| Compound | Space group | Case | Theory | Remark | Result |
|---|---|---|---|---|---|
| B3AlNAs2P | Amm2, no. 38 | - | GFN1-xTB (tight binding) | - | hole mass (harmonic mean over directions) 0.224 m_e; shear modulus (Hill average) 87.80 GPa; Young's modulus (Hill average) 217.2 GPa; highest zone-centre vibration of the computed cell 750.9 cm⁻¹; energy of mixing from B3AlNP3 and B3AlNAs3 in the Amm2 structure 36.23 meV/atom; Poisson's ratio (Hill average) 0.237 |
| Sr2Sc2O5 | C2/m, no. 12 | - | r2SCAN | - | hole mass (harmonic mean over directions) 1.456 m_e |
| TiSnGe2O8 | Immm, no. 71 | - | r2SCAN | - | hole mass (harmonic mean over directions) 1.533 m_e; energy of mixing from SnGeO4 and TiGeO4 in the Cmmm structure 16.71 meV/atom |
| SrAgAuSnS4 | C2, no. 5 | - | HSE06 | - | hole mass (harmonic mean over directions) 0.494 m_e; energy of mixing from SrAu2SnS4 and SrAg2SnS4 in the I222 structure 3.972 meV/atom |
| half-Heusler ZrPdGe | F-43m, no. 216 | - | LDA | - | hole mass (harmonic mean over directions) 0.520 m_e |
| LaH2I | R-3m | - | r2SCAN+D3(BJ) | - | hole mass (harmonic mean over directions) 1.483 m_e |
| SrCaI4 | P2/m, no. 10 | sheet, number of layers: 2 | rVV10 | - | hole mass (harmonic mean over directions) 2.426 m_e |
| BaSr3Sb2O | I4mm, no. 107 | - | BLYP+D3 | - | hole mass (harmonic mean over directions) 0.263 m_e |
| GeO2 | Ibam, no. 72 | - | r2SCAN | doubtful | hole mass (harmonic mean over directions) 3.749 m_e |
| Rb2PdI6 | I4/m | - | PBEsol | doubtful: it relaxed to a cell whose proportions differ from the given one's by over 8% | hole mass (harmonic mean over directions) 0.602 m_e; shear modulus (Hill average) 3.39 GPa; Young's modulus (Hill average) 9.42 GPa; elastic constant C11 26.75 GPa; elastic constant C12 3.98 GPa |
| BaTiP2O8 | P-3, no. 147 | - | EV93 | - | hole mass (harmonic mean over directions) 3.173 m_e |
| Hg2AlGa3Se4Te4 | C2, no. 5 | - | r2SCAN | - | hole mass (harmonic mean over directions) 0.267 m_e; energy of mixing from HgGa2Se2Te2 and HgAl2Se2Te2 in the C2 structure 0.958 meV/atom |
| AgZnInTe3 | Cm, no. 8 | - | r2SCAN | doubtful | hole mass (harmonic mean over directions) 0.185 m_e |
| Cs2GeBr4ClI | I4mm, no. 107 | - | HSE06 | - | hole mass (harmonic mean over directions) 1.077 m_e; energy of mixing from Cs2GeCl5I and Cs2GeBr5I in the I4mm structure 1.035 meV/atom |
| LiAg2VS3Se | Cm, no. 8 | - | HSE06 | - | hole mass (harmonic mean over directions) 0.705 m_e; median energy of the optical transitions 5.583 eV |
| Bi2Ti2O7 | C2/m, no. 12 | - | r2SCAN | - | hole mass (harmonic mean over directions) 1.688 m_e |